First-principles data

According to PBE, Ba1 Mn2 O6 Sr1 [No. 187] (1/1 SL) has a largest single-site spin moment (m_max) of 2.446 μB.

At the PBEsol+U level, alpha-iron(II) sulphate shows a largest single-site spin moment (m_max) of 3.735 μB. In the lab, FeSO4 (Cmcm) shows an ordered moment of 4.1 μB (orthorhombic, for Fe, 4.2 K).

According to HSE06, Mn2 S2 Se1 Te1 [No. 6] (1/1 SL) has a largest single-site spin moment (m_max) of 3.634 μB.

According to HSEsol, a nanosheet of CoBr2 (cobaltous bromide) (bilayer, one layer rotated by 180°, Br over deeper-lying Br) has a largest single-site spin moment (m_max) of 2.635 μB.